Calculated properties

| Formula | Space group | Case | Functional | Remark | Result |
|---|---|---|---|---|---|
| the first intermediate in the aqueous cleavage of the Si-O bond of SiF3-OSi(OH)3 (a cluster model of SiO2) by HF2⁻ | - | no further explicit waters, etchant at 1 mol/L, associative path; at this point: adduct | B3LYP-D4/C-PCM | - | d(Si–O) for the bond to the leaving group 1.653 angstrom |
| clean AlN(10-10) surface | - | B atom (in B2H6; bonded to 3 H, and to N of the surface) of reacted B2H6 (rearranged), surface coverage 1.08 nm⁻² | r²SCAN+rVV10 | other products may be lower | shortest B–H bond length 1.20 angstrom; largest bond length d(B–H) 1.39 angstrom; B–N(surf) bond length 1.51 angstrom; z coordinate relative to the highest non-hydrogen atom of the slab without adsorbate 1.3 angstrom |
| β-Si3N4 | - | point defect Fe(Si), most stable geometry for each charge state | HSE | the supercell may bias an open shell's anisotropy; not checked against measurements | change in defect formation energy at -1.5% volumetric strain under hydrostatic deformation, charge state -2, Fermi level at the VBM 252 meV; change in defect formation energy at +1.5% volumetric strain under hydrostatic deformation, charge state -2, Fermi level at the VBM -253 meV; formation enthalpy change of the defect in charge state -2 with -2% equibiaxial strain in the (001) plane, Fermi energy at the valence-band edge 390 meV; formation enthalpy change of the defect in charge state -2 with +2% equibiaxial strain in the (001) plane, Fermi energy at the valence-band edge -479 meV; E_form(ε = -1%) − E_form(ε = 0), uniaxial σ ∥ [100], q = -2, EF = EV, lowest-energy orientation 18 meV; E_form(ε = +1%) − E_form(ε = 0), uniaxial σ ∥ [100], q = -2, EF = EV, lowest-energy orientation -102 meV |
| α-Al2O3 | R-3c | La on Al's site next to a vacancy of O, in its lowest form at each charge | DD-r²SCAN | not checked against measurements | lowest of the three principal elastic dipole components, charge +2, Fermi level pinned to the VBM (positive = lattice dilation) 13.9 eV; intermediate principal value of the elastic dipole tensor (positive = expansive) for charge state +2, Fermi level at the VBM 19.5 eV; P1 in the +2 charge state for EF = Ev (elastic dipole principal values ordered P1 ≥ P2 ≥ P3, positive for dilatation of the crystal) 43.9 eV |